## isolated slab with 5 metal-atom layers built from bulk P42/nmc ZrO2 in the (101) orientation, Miller indices based on a 3.6 × 3.6 × 5.2 Å unit cell, each surface carrying 4 extra O in peroxide form per 45 Å² cell
r2SCAN on r2SCAN+rVV10 geometries results
remark: not checked against measurements; it may have no barrier to the lower form; only metastable
surface formation energy (mean of both faces, relative to the crystal and free O2 at 0 K): 2.0 J m-2
excess energy over the bulk monoclinic (P21/c) polymorph and free O2 molecules at 0 K: 653.5 meV per cation
peroxide formation energy per added O, referenced to the clean slab and O2 (negative = exothermic): 0.555 eV
size of the vacuum-level shift from one face to the other: 0.15 eV